Relaxed structures from a DFT study of Co on Ga's site at the threading edge (a-type) dislocation in GaN (P63mc)

They can include metastable forms and reference structures, such as a clean host or a free molecule. Learned potentials proposed many of the starting structures, and made any amorphous part.

The defect in the dipole's cell (CoGa339N340, charge +2, net moment 2 μB), relaxed in r2SCAN:
680
Lattice="27.1075 0 -0.0001 1.6682 27.6389 -0.0003 0 0 10.3674" pbc="T T T"
Ga 19.484 0.19 0.001
Ga 22.841 0.229 0
Ga 16.124 0.279 0.001
Ga 26.243 0.381 0
Ga 12.719 0.478 0.001
Ga 2.544 0.551 0
Ga 5.944 0.687 0
Ga 9.316 0.66 0
Ga 7.636 3.445 0.001
Ga 19.675 16.637 0.004
Ga 22.642 16.628 0.003
Ga 16.755 17.011 0
Ga 25.564 17 -0.001
Ga 1.457 17.228 0
Ga 13.759 17.234 0.001
Ga 10.709 17.381 -0.001
Ga 18.505 19.789 0.01
Ga 23.807 19.772 0.009
Ga 15.471 19.96 -0.001
Ga 12.357 20.101 -0.001
Ga 21.138 22.275 0.039
Ga 14.192 22.762 -0.001
Ga 19.444 25.123 0.007
Ga 22.846 25.101 0.007
Ga 16.009 25.347 0.003
Ga 26.287 25.289 0.002
Ga 2.58 25.458 0
Ga 12.624 25.529 0
Ga 9.284 25.613 -0.001
N 21.158 19.307 1.622
N 18.021 8.42 1.945
N 21.16 8.374 1.945
N 24.304 8.426 1.945
N 14.922 8.558 1.946
N 27.414 8.572 1.944
N 3.33 8.799 1.936
N 11.903 8.775 1.939
N 6.14 9.197 1.892
N 9.09 9.174 1.895
N 19.625 11.165 1.937
N 22.696 11.165 1.936
N 16.583 11.301 1.939
N 25.743 11.302 1.938
N 1.63 11.538 1.938
N 13.594 11.528 1.94
N 4.564 11.832 1.925
N 10.664 11.817 1.927
N 7.619 11.945 1.923
N 21.159 13.904 1.926
N 18.145 14.023 1.931
N 24.177 14.017 1.93
N 15.179 14.287 1.939
N 27.146 14.284 1.938
N 3.019 14.527 1.935
N 12.203 14.522 1.936
N 6.072 14.663 1.933
N 9.159 14.661 1.934
N 19.678 16.689 1.917
N 22.64 16.678 1.915
N 16.764 17.039 1.941
N 25.555 17.025 1.939
N 1.449 17.246 1.94
N 13.767 17.254 1.941
N 4.51 17.386 1.939
N 7.614 17.434 1.94
N 10.714 17.39 1.94
N 18.457 19.781 1.943
N 23.855 19.764 1.941
N 26.871 19.949 1.937
N 15.444 19.973 1.939
N 2.872 20.085 1.943
N 12.346 20.104 1.945
N 6.029 20.164 1.945
N 9.198 20.171 1.945
N 16.13 0.248 1.969
N 19.484 0.163 1.968
N 22.836 0.196 1.967
N 26.239 0.344 1.963
N 12.725 0.446 1.968
N 2.541 0.517 1.964
N 9.319 0.64 1.971
N 5.945 0.667 1.97
N 17.842 2.912 1.962
N 21.155 2.885 1.96
N 24.486 2.944 1.96
N 14.501 3.028 1.964
N 0.755 3.084 1.961
N 11.098 3.231 1.97
N 4.174 3.271 1.968
N 7.638 3.441 1.983
N 19.528 5.62 1.955
N 22.79 5.627 1.954
N 16.263 5.692 1.958
N 26.074 5.714 1.956
N 12.96 5.845 1.964
N 2.295 5.877 1.962
N 9.556 6.119 1.977
N 5.712 6.151 1.975
N 21.141 22.247 2.011
N 17.558 22.541 1.968
N 24.74 22.511 1.965
N 14.19 22.743 1.96
N 28.121 22.698 1.957
N 4.33 22.83 1.955
N 7.616 22.889 1.955
N 10.894 22.86 1.956
N 19.449 25.089 1.979
N 22.843 25.066 1.978
N 26.283 25.25 1.966
N 16.016 25.311 1.968
N 2.577 25.425 1.961
N 12.628 25.504 1.964
N 5.946 25.56 1.961
N 9.284 25.592 1.963
Ga 19.689 18.478 2.541
Ga 22.623 18.465 2.54
Ga 19.493 2.016 2.591
Ga 22.829 2.047 2.59
Ga 16.153 2.1 2.592
Ga 26.202 2.181 2.592
Ga 12.764 2.29 2.595
Ga 2.498 2.354 2.594
Ga 5.929 2.523 2.598
Ga 9.338 2.497 2.599
Ga 21.16 4.726 2.589
Ga 17.881 4.755 2.59
Ga 24.448 4.783 2.589
Ga 0.665 4.915 2.591
Ga 14.581 4.868 2.591
Ga 4.058 5.103 2.597
Ga 11.207 5.066 2.598
Ga 7.647 5.298 2.637
Ga 16.427 7.529 2.591
Ga 19.577 7.457 2.59
Ga 22.746 7.464 2.589
Ga 25.905 7.548 2.59
Ga 1.908 7.695 2.59
Ga 13.327 7.668 2.592
Ga 4.916 7.9 2.589
Ga 10.316 7.876 2.591
Ga 21.161 10.203 2.59
Ga 18.066 10.251 2.591
Ga 24.258 10.257 2.59
Ga 15.018 10.398 2.591
Ga 27.313 10.41 2.59
Ga 3.199 10.641 2.588
Ga 12.029 10.622 2.589
Ga 6.116 10.99 2.591
Ga 9.113 10.974 2.592
Ga 19.621 12.98 2.589
Ga 22.698 12.98 2.589
Ga 16.587 13.131 2.589
Ga 25.738 13.131 2.588
Ga 1.607 13.383 2.587
Ga 13.614 13.376 2.588
Ga 4.58 13.648 2.59
Ga 10.646 13.636 2.591
Ga 7.615 13.751 2.591
Ga 21.156 15.693 2.592
Ga 18.119 15.832 2.59
Ga 24.199 15.824 2.589
Ga 15.189 16.132 2.589
Ga 27.134 16.127 2.587
Ga 3.02 16.356 2.589
Ga 12.2 16.354 2.59
Ga 6.074 16.485 2.59
Ga 9.153 16.484 2.59
Ga 16.86 18.884 2.593
Ga 25.453 18.866 2.591
Ga 1.364 19.081 2.587
Ga 13.848 19.091 2.589
Ga 4.472 19.217 2.587
Ga 10.752 19.222 2.588
Ga 7.615 19.265 2.588
Ga 19.175 21.531 2.597
Ga 23.124 21.51 2.599
Ga 15.795 21.785 2.585
Ga 26.509 21.756 2.584
Ga 2.714 21.911 2.585
Ga 12.503 21.933 2.586
Ga 5.988 21.996 2.586
Ga 9.244 22.004 2.587
Ga 21.143 24.156 2.59
Ga 24.616 24.346 2.591
Ga 17.674 24.381 2.591
Ga 28.03 24.527 2.589
Ga 14.274 24.58 2.59
Ga 4.291 24.665 2.588
Ga 7.62 24.726 2.589
Ga 10.934 24.698 2.589
Ga 22.83 26.938 2.592
Ga 19.465 26.963 2.592
Ga 26.239 27.09 2.592
Ga 16.056 27.158 2.593
Ga 2.54 27.259 2.591
Ga 5.936 27.403 2.592
Ga 9.293 27.439 2.592
Ga 12.654 27.35 2.593
Ga 7.609 8.441 2.717
N 19.696 18.477 4.448
N 22.619 18.461 4.446
N 21.161 4.745 4.547
N 17.881 4.772 4.548
N 24.449 4.806 4.547
N 0.664 4.943 4.549
N 16.43 7.529 4.537
N 19.578 7.462 4.537
N 22.746 7.471 4.537
N 25.903 7.551 4.535
N 1.901 7.69 4.53
N 13.333 7.661 4.533
N 4.9 7.884 4.521
N 10.33 7.859 4.524
N 7.606 8.156 4.513
N 18.06 10.244 4.532
N 21.16 10.201 4.531
N 24.264 10.251 4.531
N 15.008 10.381 4.532
N 27.323 10.394 4.531
N 3.212 10.62 4.528
N 12.014 10.599 4.531
N 6.132 10.945 4.508
N 9.095 10.926 4.511
N 19.615 12.975 4.525
N 22.703 12.975 4.524
N 16.572 13.114 4.528
N 25.752 13.115 4.526
N 13.597 13.35 4.531
N 1.625 13.359 4.529
N 4.596 13.621 4.523
N 10.629 13.608 4.524
N 7.615 13.725 4.52
N 21.156 15.694 4.516
N 18.111 15.822 4.52
N 24.207 15.813 4.518
N 15.18 16.108 4.532
N 27.143 16.104 4.53
N 3.031 16.336 4.53
N 12.19 16.332 4.531
N 6.078 16.469 4.529
N 9.149 16.467 4.529
N 25.445 18.842 4.529
N 16.869 18.859 4.532
N 1.362 19.067 4.536
N 13.852 19.075 4.537
N 4.472 19.209 4.536
N 10.753 19.213 4.537
N 7.615 19.259 4.537
N 2.706 21.922 4.548
N 12.511 21.939 4.55
N 5.987 22.006 4.546
N 9.247 22.012 4.546
N 19.493 2.039 4.555
N 16.148 2.128 4.556
N 22.832 2.074 4.553
N 26.204 2.216 4.553
N 12.758 2.325 4.56
N 2.502 2.392 4.558
N 9.333 2.526 4.569
N 5.932 2.552 4.568
N 14.581 4.891 4.552
N 4.06 5.137 4.561
N 11.203 5.099 4.563
N 7.641 5.319 4.596
N 19.208 21.522 4.575
N 23.083 21.498 4.574
N 15.811 21.787 4.557
N 26.491 21.762 4.555
N 21.141 24.186 4.571
N 17.676 24.405 4.562
N 24.61 24.37 4.56
N 14.275 24.603 4.556
N 28.027 24.555 4.553
N 4.291 24.69 4.552
N 7.621 24.747 4.552
N 10.935 24.719 4.553
N 19.459 26.989 4.563
N 22.833 26.965 4.562
N 26.24 27.123 4.556
N 16.051 27.189 4.559
N 2.542 27.296 4.555
N 5.939 27.434 4.557
N 12.65 27.38 4.56
N 9.293 27.466 4.559
Ga 19.484 0.192 5.185
Ga 22.843 0.232 5.184
Ga 16.122 0.282 5.185
Ga 26.243 0.381 5.184
Ga 12.719 0.478 5.185
Ga 2.544 0.551 5.183
Ga 5.944 0.687 5.184
Ga 9.316 0.661 5.184
Ga 17.842 2.934 5.182
Ga 21.157 2.907 5.181
Ga 24.488 2.971 5.18
Ga 0.755 3.113 5.181
Ga 14.5 3.053 5.182
Ga 4.173 3.3 5.181
Ga 11.096 3.258 5.182
Ga 7.636 3.445 5.184
Ga 19.531 5.629 5.179
Ga 22.789 5.638 5.178
Ga 16.269 5.699 5.178
Ga 26.068 5.724 5.176
Ga 12.968 5.848 5.176
Ga 2.286 5.883 5.174
Ga 9.552 6.124 5.175
Ga 5.715 6.159 5.173
Ga 18.023 8.412 5.18
Ga 21.16 8.37 5.179
Ga 24.302 8.42 5.179
Ga 14.927 8.544 5.181
Ga 27.408 8.559 5.18
Ga 3.32 8.783 5.181
Ga 11.912 8.757 5.182
Ga 9.06 9.131 5.17
Ga 6.167 9.154 5.169
Ga 19.621 11.151 5.181
Ga 22.7 11.152 5.181
Ga 16.574 11.282 5.181
Ga 25.752 11.284 5.18
Ga 1.638 11.517 5.179
Ga 13.585 11.505 5.18
Ga 4.58 11.811 5.178
Ga 10.647 11.795 5.179
Ga 7.618 11.931 5.179
Ga 21.159 13.886 5.183
Ga 18.129 14 5.183
Ga 24.192 13.994 5.182
Ga 15.159 14.261 5.18
Ga 27.165 14.26 5.179
Ga 3.037 14.508 5.18
Ga 12.185 14.502 5.181
Ga 6.078 14.653 5.181
Ga 9.152 14.651 5.181
Ga 19.662 16.673 5.171
Ga 22.656 16.662 5.17
Ga 16.741 17.014 5.184
Ga 25.577 17.001 5.183
Ga 1.462 17.229 5.182
Ga 13.754 17.235 5.183
Ga 4.518 17.379 5.182
Ga 7.614 17.43 5.182
Ga 10.707 17.381 5.183
Ga 23.862 19.741 5.171
Ga 18.453 19.76 5.172
Ga 26.871 19.942 5.187
Ga 15.444 19.963 5.189
Ga 2.872 20.087 5.183
Ga 12.346 20.103 5.184
Ga 6.03 20.169 5.182
Ga 9.198 20.175 5.182
Ga 21.131 22.341 5.238
Ga 24.738 22.543 5.195
Ga 17.555 22.573 5.196
Ga 28.12 22.724 5.183
Ga 14.19 22.765 5.184
Ga 4.331 22.852 5.182
Ga 7.617 22.906 5.181
Ga 10.894 22.877 5.182
Ga 19.438 25.133 5.192
Ga 22.851 25.11 5.192
Ga 16.009 25.346 5.187
Ga 26.287 25.288 5.187
Ga 2.58 25.459 5.184
Ga 12.624 25.53 5.184
Ga 5.948 25.586 5.182
Ga 9.284 25.614 5.183
Ga 21.162 19.209 5.3
N 26.239 0.345 7.147
N 2.541 0.518 7.148
N 17.842 2.914 7.145
N 21.156 2.886 7.144
N 24.487 2.946 7.144
N 14.5 3.03 7.148
N 0.756 3.084 7.145
N 19.529 5.621 7.138
N 22.79 5.628 7.138
N 16.263 5.693 7.141
N 26.074 5.715 7.14
N 12.96 5.845 7.148
N 2.295 5.877 7.146
N 18.022 8.421 7.129
N 21.16 8.376 7.128
N 24.303 8.427 7.128
N 14.922 8.559 7.129
N 27.414 8.572 7.127
N 3.33 8.799 7.12
N 11.903 8.775 7.123
N 6.141 9.197 7.075
N 9.09 9.174 7.079
N 19.626 11.168 7.121
N 22.696 11.168 7.12
N 16.584 11.302 7.123
N 25.743 11.303 7.121
N 1.63 11.537 7.122
N 13.594 11.527 7.123
N 4.565 11.831 7.108
N 10.664 11.816 7.11
N 7.619 11.945 7.106
N 21.159 13.914 7.11
N 18.145 14.027 7.116
N 24.176 14.02 7.115
N 15.178 14.286 7.123
N 27.148 14.283 7.122
N 3.02 14.526 7.118
N 12.203 14.522 7.12
N 6.072 14.663 7.117
N 9.159 14.661 7.117
N 19.674 16.714 7.097
N 22.644 16.701 7.095
N 16.758 17.038 7.125
N 25.562 17.024 7.123
N 1.452 17.245 7.123
N 13.765 17.253 7.124
N 4.512 17.386 7.123
N 7.614 17.434 7.123
N 10.713 17.39 7.124
N 21.163 19.468 7.095
N 18.425 19.781 7.108
N 23.891 19.761 7.106
N 26.882 19.949 7.128
N 15.433 19.972 7.13
N 2.876 20.086 7.128
N 12.342 20.104 7.13
N 6.03 20.164 7.129
N 9.197 20.172 7.13
N 14.191 22.744 7.144
N 28.12 22.698 7.141
N 4.33 22.831 7.139
N 7.616 22.889 7.139
N 10.894 22.861 7.14
N 26.282 25.25 7.149
N 2.577 25.425 7.145
N 12.628 25.504 7.148
N 5.946 25.56 7.145
N 9.284 25.593 7.147
N 19.484 0.167 7.152
N 22.838 0.201 7.15
N 16.128 0.252 7.152
N 12.725 0.447 7.151
N 9.319 0.64 7.155
N 5.945 0.667 7.154
N 11.098 3.231 7.153
N 4.174 3.271 7.151
N 7.638 3.441 7.166
N 9.556 6.119 7.161
N 5.712 6.151 7.159
N 21.137 22.31 7.191
N 17.563 22.542 7.155
N 24.732 22.509 7.153
N 19.446 25.103 7.163
N 22.846 25.079 7.162
N 16.016 25.312 7.152
Ga 19.701 18.52 7.72
Ga 22.616 18.503 7.718
Ga 19.493 2.019 7.775
Ga 22.83 2.049 7.775
Ga 16.152 2.103 7.776
Ga 26.202 2.182 7.775
Ga 12.764 2.291 7.779
Ga 2.498 2.354 7.778
Ga 5.929 2.523 7.782
Ga 9.338 2.497 7.783
Ga 21.16 4.728 7.773
Ga 17.881 4.756 7.774
Ga 24.449 4.784 7.773
Ga 0.665 4.915 7.774
Ga 14.581 4.869 7.775
Ga 4.058 5.103 7.781
Ga 11.207 5.066 7.782
Ga 7.647 5.298 7.821
Ga 16.427 7.53 7.775
Ga 19.577 7.458 7.774
Ga 22.746 7.465 7.773
Ga 25.905 7.548 7.773
Ga 1.908 7.695 7.774
Ga 13.327 7.669 7.776
Ga 4.916 7.9 7.772
Ga 10.316 7.876 7.775
Ga 21.161 10.204 7.773
Ga 18.067 10.253 7.774
Ga 24.257 10.258 7.773
Ga 15.019 10.399 7.775
Ga 27.313 10.41 7.774
Ga 3.199 10.641 7.772
Ga 12.029 10.622 7.773
Ga 6.116 10.99 7.775
Ga 9.113 10.973 7.776
Ga 19.622 12.985 7.772
Ga 22.696 12.985 7.771
Ga 16.588 13.133 7.772
Ga 25.737 13.133 7.771
Ga 1.608 13.382 7.771
Ga 13.614 13.375 7.771
Ga 4.58 13.647 7.774
Ga 10.645 13.636 7.774
Ga 7.615 13.75 7.775
Ga 21.156 15.712 7.76
Ga 18.124 15.842 7.767
Ga 24.195 15.832 7.766
Ga 15.187 16.131 7.772
Ga 27.136 16.126 7.771
Ga 3.022 16.356 7.773
Ga 12.199 16.353 7.773
Ga 6.075 16.485 7.773
Ga 9.153 16.484 7.774
Ga 16.858 18.884 7.773
Ga 25.456 18.866 7.772
Ga 1.37 19.08 7.773
Ga 13.844 19.09 7.774
Ga 4.474 19.217 7.772
Ga 10.75 19.221 7.773
Ga 7.615 19.265 7.772
Ga 19.206 21.512 7.759
Ga 23.085 21.486 7.758
Ga 15.8 21.784 7.767
Ga 26.503 21.756 7.766
Ga 2.712 21.912 7.769
Ga 12.504 21.933 7.77
Ga 5.988 21.996 7.77
Ga 9.244 22.004 7.771
Ga 21.142 24.181 7.787
Ga 24.612 24.344 7.774
Ga 17.677 24.381 7.775
Ga 28.028 24.527 7.773
Ga 14.275 24.58 7.774
Ga 4.291 24.665 7.772
Ga 7.62 24.726 7.773
Ga 10.934 24.699 7.773
Ga 22.833 26.945 7.777
Ga 19.462 26.97 7.777
Ga 26.238 27.09 7.775
Ga 16.055 27.158 7.776
Ga 2.54 27.259 7.775
Ga 5.936 27.403 7.775
Ga 9.293 27.44 7.776
Ga 12.654 27.35 7.776
Ga 7.609 8.441 7.901
N 19.492 2.038 9.739
N 16.149 2.127 9.741
N 22.831 2.073 9.738
N 26.205 2.216 9.736
N 12.758 2.325 9.744
N 2.502 2.392 9.741
N 21.161 4.744 9.731
N 17.881 4.772 9.732
N 24.449 4.805 9.731
N 0.664 4.943 9.733
N 14.581 4.89 9.736
N 4.06 5.137 9.744
N 11.203 5.099 9.746
N 16.429 7.528 9.72
N 19.578 7.461 9.721
N 22.746 7.469 9.72
N 25.903 7.55 9.719
N 1.901 7.69 9.714
N 13.333 7.661 9.717
N 4.9 7.884 9.705
N 10.33 7.86 9.708
N 7.606 8.156 9.696
N 18.059 10.242 9.715
N 21.16 10.198 9.715
N 24.265 10.249 9.714
N 15.007 10.38 9.716
N 27.324 10.394 9.714
N 3.212 10.621 9.712
N 12.014 10.599 9.715
N 6.132 10.945 9.692
N 9.095 10.927 9.695
N 19.613 12.969 9.708
N 22.705 12.969 9.707
N 16.571 13.112 9.711
N 25.753 13.113 9.709
N 1.623 13.36 9.714
N 13.598 13.351 9.715
N 4.596 13.621 9.707
N 10.629 13.608 9.708
N 7.615 13.726 9.704
N 21.156 15.675 9.688
N 18.115 15.816 9.7
N 24.202 15.808 9.698
N 15.188 16.111 9.717
N 27.135 16.108 9.715
N 3.027 16.337 9.714
N 12.194 16.333 9.715
N 6.077 16.47 9.713
N 9.15 16.468 9.713
N 19.735 18.436 9.674
N 22.576 18.424 9.671
N 25.385 18.846 9.72
N 16.927 18.861 9.722
N 1.341 19.066 9.722
N 13.872 19.074 9.723
N 4.466 19.209 9.721
N 10.759 19.213 9.722
N 7.615 19.259 9.721
N 19.198 21.534 9.744
N 23.093 21.512 9.742
N 15.813 21.787 9.739
N 26.489 21.761 9.737
N 2.704 21.92 9.732
N 12.513 21.938 9.733
N 5.986 22.005 9.73
N 9.248 22.012 9.73
N 17.675 24.409 9.745
N 24.612 24.376 9.744
N 14.276 24.602 9.74
N 28.026 24.554 9.737
N 4.291 24.689 9.736
N 7.621 24.746 9.735
N 10.935 24.718 9.737
N 19.461 26.985 9.749
N 22.832 26.961 9.748
N 26.241 27.124 9.739
N 16.051 27.19 9.743
N 2.542 27.295 9.738
N 5.939 27.433 9.741
N 12.65 27.379 9.743
N 9.293 27.465 9.743
N 9.333 2.526 9.753
N 5.932 2.552 9.752
N 7.641 5.319 9.78
N 21.142 24.165 9.771
Co 21.159 19.221 10.325
Ga 17.842 2.933 10.365
Ga 21.157 2.906 10.365
Ga 24.488 2.97 10.364
Ga 0.755 3.113 10.364
Ga 14.5 3.052 10.365
Ga 4.173 3.3 10.365
Ga 11.096 3.258 10.366
Ga 19.531 5.628 10.362
Ga 22.79 5.637 10.362
Ga 16.269 5.698 10.362
Ga 26.069 5.724 10.36
Ga 12.968 5.848 10.359
Ga 2.286 5.883 10.358
Ga 9.552 6.124 10.358
Ga 5.715 6.159 10.357
Ga 18.023 8.41 10.364
Ga 21.16 8.368 10.363
Ga 24.303 8.418 10.363
Ga 14.927 8.543 10.365
Ga 27.409 8.559 10.363
Ga 3.319 8.783 10.364
Ga 11.913 8.757 10.366
Ga 9.06 9.131 10.354
Ga 6.167 9.155 10.352
Ga 19.62 11.146 10.365
Ga 22.701 11.147 10.364
Ga 16.573 11.28 10.365
Ga 25.753 11.283 10.364
Ga 1.637 11.518 10.362
Ga 13.586 11.506 10.363
Ga 4.58 11.812 10.362
Ga 10.647 11.795 10.362
Ga 7.618 11.931 10.363
Ga 21.159 13.872 10.363
Ga 18.128 13.995 10.364
Ga 24.193 13.99 10.364
Ga 15.161 14.262 10.363
Ga 27.164 14.261 10.362
Ga 3.036 14.508 10.364
Ga 12.186 14.502 10.365
Ga 6.078 14.654 10.365
Ga 9.152 14.651 10.365
Ga 4.515 17.378 10.366
Ga 7.614 17.43 10.366
Ga 26.843 19.94 10.365
Ga 2.861 20.086 10.366
Ga 6.027 20.169 10.365
Ga 9.2 20.174 10.366
Ga 24.738 22.546 10.363
Ga 17.557 22.575 10.365
Ga 28.118 22.722 10.366
Ga 4.329 22.85 10.365
Ga 7.617 22.905 10.365
Ga 10.895 22.876 10.365
Ga 5.948 25.585 10.366
